Simulation summary

When a (10-10)-oriented Zr3Ni4Si2 surface in P-62m (film 16.3 angstroms in thickness) is calculated with r2SCAN+rVV10, the work function is 3.87 eV.

When ScNiAl5 in P4/mmm is calculated with DFT-PBEsol, the DOS within ~0.4 eV of E_F is 0.322 states/eV per atom.

When AgRhGeS4 in Imma is calculated with MS0, the computed widest gap in the density of states around E_F is 1.059 eV and the computed gap between the highest occupied and lowest unoccupied levels is 1.059 eV.

When Cr replacing Mn (CrMn) in Sc2TiMnSi2 in P-4m2 (1 out of 4) is calculated with DFT-r2SCAN (remark: doubtful), the a-axis lattice constant is 3.850 Å, the unit-cell parameter c is 7.044 Å, the ⟨d_NN⟩ (dopant site, 8-fold coordination) is 2.665 Å and the volumetric strain based on volume per atom is 0.260 %.

When a (010)-oriented AgNi2GaF8 surface in Cmmm (film 10.1 angstroms in thickness) is calculated with DFT-HSE06, the average nearest-neighbor distance is 1.953 Å, the geometric slab thickness excluding atomic radii is 9.470 Å and the minimum distance between any two atoms is 1.833 Å.

When Cu2HgGeTe2S2 in Pmn21 is calculated with WC (remark: doubtful: it includes the strain energy of another functional's geometry), the alloy formation enthalpy from the Pmn21 parent compounds Cu2HgGeS4 and Cu2HgGeTe4 is 37.49 meV per atom.

When a (001)-oriented Ti2NbSn surface in Cmcm (film 9.4 angstroms in thickness) is calculated with DFT-r2SCAN, the DOS within ~0.2 eV of E_F is 1.040 states/eV per atom.

When HfNb2MoC4 in C2/m is calculated with DFT-HSE06, the DOS within ~0.2 eV of E_F is 0.330 states/eV per atom.

We ran DFT-HSE06 on the (010) surface of KCN in Cc (8.7 Å film) and found that its E_vac − E_VBM is 7.22 eV.

We ran DFT-PBEsol on C replacing N (C_{N}) (site 3 of 8) in Hf3Zr2V3N8 in R3m (12.5% C-doped) and found that its a-axis lattice constant is 3.115 Å, its unit-cell parameter c is 59.88 Å and its volumetric strain based on volume per atom is 0.451 %.

When a (100)-oriented BaZn2Sb2 surface in P4/nmm (film 12.6 angstroms in thickness) is calculated with DFT-PBEsol, the surface energy is 0.46 J m⁻².

We ran DFT (LDA) on Ge replacing As (GeAs) (6-fold site) in strontium triarsenide in C2/m (8.33% Ge-doped) and found that its DOS within ~0.4 eV of E_F is 0.186 states/eV per atom.

We ran PET-OMat-S (machine-learned potential) on Ta2V4FeIr in Pm and found that its formation energy is -0.26 eV atom⁻¹.

We ran DFT-PBEsol on In6ReSe7 in R3 (dopants close together) (remark: doubtful: it includes the strain energy of another functional's geometry) and found that its E(pair) − E(isolated defects) is -2.076 eV.

We ran DFT (LDA) on Mg replacing Ag (MgAg) (next to 12 Ag) in Ag3Cu4 in R-3m (8.33% Mg-doped) and found that its DOS within ~0.4 eV of E_F is 0.287 states/eV per atom.

We ran DFT-r2SCAN on N replacing C (NC) in Ta3ZnC2 in P63/mmc (1 out of 16) and found that its DOS within ~0.4 eV of E_F is 0.386 states/eV per atom.

When neutral antisite Ge on the Pd sublattice (GePd) in La2PdGe2 in C2/m (periodic cell with 30 atoms) is calculated with DFT-r2SCAN, the DOS within ~0.4 eV of E_F is 0.542 states/eV per atom.

We ran DFT (LDA) on Br replacing Cl (BrCl) in a sheet of lithium hexachlorohafnate (1 out of 24) (remark: doubtful: it includes the strain energy of another functional's geometry) and found that its substitution energy E_sub is 0.41 eV.

We ran DFT (LDA) on an isolated sheet of CdCl2-type cobaltous chloride in R-3m (3 monolayers) and found that its maximum local spin moment is 2.380 μ_B.

We ran DFT-r2SCAN on Pd9Sn2Pb in P-3m1 and found that its V/N is 16.4 Å^3/atom.

When In2Al2BP5 in Cm is calculated with PET-OMat-S+D3(BJ) (machine-learned potential), the formation energy is -0.25 eV atom⁻¹.

When a neutral La-on-Zn antisite (site 2 of 3) in La2RhAu3Zn4 in P-4m2 (30-atom cell) is calculated with HISS, the DOS within ~0.4 eV of E_F is 0.463 states/eV per atom.

We ran DFT (LDA) on Y3Ge2Si2 in C2/m and found that its DOS within ~0.2 eV of E_F is 0.447 states/eV per atom.

We ran DFT-r2SCAN on a neutral W vacancy (site 3 of 3) in W3Mo in C2/m (32-atom cell, Mo-rich) (remark: doubtful) and found that its formation energy E_f is 3.47 eV.